{"compound": "gaseous InH3(AsH3)", "system": "name: (arsine)trihydridoindium", "method": "CCSD(T)//ωB97X-D3(BJ)", "remark": "not checked against measurements", "vertical ionization energy [eV]": 9.85, "AIE (cation is a loosely bound fragment complex) [eV]": 7.42, "EA_ad [eV]": 0.28, "negative-ion vertical detachment energy [eV]": 1.21}
{"compound": "wz-ZnO:Na,B with 4.17% Na and 4.17% B as percentages of all cation sites", "system": "stress-free, one quasi-random Zn44Na2B2O48 cell, single domain", "method": "r2SCAN+rVV10", "clamped-ion piezoelectric constant e33 [C/m²]": -0.65, "e33^int [C/m²]": 1.91, "clamped-ion elastic modulus C33 [GPa]": 318}
{"compound": "clean NiSi(010) surface (indexed in Pnma with b as the shortest axis)", "system": "Cl atom (in Cl4Si2; bonded to Si; one of 2 alike) of reacted Si2Cl6 (split into Cl4Si2 (on Ni and Si) and 2 × Cl (on Si)), coverage 0.89 per nm²", "method": "r2SCAN+rVV10", "remark": "the thin slab distorts; the surface is metastable, as it has a lower form; other products may be lower", "bond length d(Cl-Si) [Å]": 2.07, "z coordinate relative to the highest non-hydrogen atom of the slab without adsorbate [Å]": 3.6}
{"compound": "supported Cu_4 cluster on a graphene sheet", "system": "lowest heaped or upright form", "method": "r2SCAN+rVV10", "shortest Cu-Cu distance in the cluster [Å]": 2.27, "shortest distance to a surface C atom [Å]": 2.07, "qB(cluster) [e]": 0.25, "cluster net spin magnetic moment from Hirshfeld analysis [Bohr magnetons]": 0.0, "binding energy of the cluster to the surface, relative to the free cluster in the same frozen geometry (positive if bound) [eV]": 1.40}